Calculated properties

Crystal  Space group  Theory  Remark  Result
Li2FeW2O8  P-1  r²SCAN+U  -  net magnetic moment μ 0.00 μB per atom
delta-hafnium nitride  -  r2SCAN meta-GGA  -  reflectance difference between polarizations at 532 nm 0 points
KInTe2  I4/mcm  derived from AMSET without the carriers' screening of phonons (r²SCAN's bands fitted to HSE06's, with spin-orbit coupling), and from the phonons' Boltzmann equation (r²SCAN+rVV10)  -  figure of merit zT at 600 K and optimal electron doping, with κ_l scaled from its 300 K value 0.365
Ni8Ge  I4/mmm  r²SCAN+rVV10  -  net magnetic moment μ 0.45 μB per atom
Ge3Te4  R-3m  HSEsol  -  volume per atom 26.4 Å³ per atom
(213) Cu2BeSnTe4 surface  I-4  r²SCAN+rVV10  may be polar  surface energy γ 0.56 J m⁻²
Ta8Mn  I4/mmm  r²SCAN, for the best-conducting or the mean polarisation  above a zero of ε1 at 1.86 eV that is too damped to count  lowest plasmon energy (best-conducting or mean polarization) 22.12 eV
ZrTe4  P4/mcc  r2SCAN meta-GGA  -  cutoff MFP giving half of the total lattice thermal conductivity at 300 K by the BTE with the r2SCAN meta-GGA 51.6 nm; Γ_4ph/Γ_total of heat-carrying phonons at 300 K (r2SCAN, BTE) 3.5 %
CuIn2AsTe2  I-4m2  HSE06 hybrid DFT  -  calculated E_g 0.63 eV
La3SbN2  Pmmn  r²SCANh  -  formation energy per atom -1.59 eV/atom
Cu2CdGeSe2S2  Pmn2_1  r2SCAN meta-GGA  -  bulk modulus 69 GPa
HfSbTe  Immm  Boltzmann equation in the hybrid HSE06  -  coherence (tunnelling) conductivity normalised to total κ_L at 300 K (HSE06 + BTE) 0.92 %; mean ratio of phonon linewidth to phonon frequency at 300 K from the Boltzmann equation with HSE06 force constants 0.37 %
Y2ZnAl3  Fmmm  r2SCAN meta-GGA  -  formation energy per atom -0.54 eV/atom
KNbS5  P2_1/c  a learned potential, harmonic, on a structure that the potential relaxed and DFT didn't  -  minimum optical mode frequency at Γ from a machine-learning force field (MLFF, imaginary modes negative) 27 cm^-1; maximum phonon frequency at Γ from a machine-learned interatomic potential (no NAC) 530 cm^-1; lowest cell-doubling zone-boundary phonon frequency (MLIP, imaginary modes shown as negative) 19 cm^-1; imaginary soft-mode frequency from an ML potential (most negative value, 0 if none) 0 cm^-1; highest phonon frequency from a machine-learned interatomic potential 531 cm^-1; ⟨ω_ph⟩ (ML potential) 229 cm^-1
GaAl2N3  Cmc2_1  Meep, on r²SCAN with the gap of HSE06  -  extinction ratio of the wire-grid polariser at a wavelength of 193 nm 7.6 dB; optical transmission through the wire-grid polarizer (WGP) at 193 nm 52 %
Hf3ZrN  Cm  r2SCAN meta-GGA  -  bulk modulus 137 GPa
Li5H4  P-3m1  r²SCAN+rVV10  -  volume per atom 9.2 Å³ per atom
orthorhombic perovskite SrNbO3  -  r²SCAN+rVV10  -  net magnetic moment μ 0.00 μB per atom
NaInSe2  Fd-3m  r²SCAN+rVV10  -  formation energy per atom -1.00 eV/atom
actinium nitride  Fm-3m  HSE06 hybrid DFT  -  calculated E_g 0.50 eV
ordered BeGeSb1.5P0.5  C2  HSEsol  -  volume per atom 22.5 Å³ per atom
Cs3Ag7  Cmmm  r2SCAN meta-GGA  -  product λ⟨ω²⟩ of EPC constant and mean square phonon frequency in r2SCAN, with any SOC correction 20 meV²; ω_log 6.3 meV
FePtSbO6  P-31c  r²SCAN+U  -  phonon mean free path at 50% cumulative lattice thermal conductivity at 300 K (BTE, r2SCAN+U) 55.1 nm; four-phonon scattering fraction for heat-carrying modes at 300 K from the Boltzmann transport equation with r2SCAN+U 3.5 %
Rb2CrO3  P2_1/m  r²SCAN+U  -  volume per atom 19.2 Å³ per atom